Calculated properties

Formula & Symmetry & Theory & Mean Y–neighbor distance (4 nearest neighbors) [angstrom] \\
\hline
YLaO$_2$I$_2$ & Imma & PBE+D3(BJ) & 2.241 \\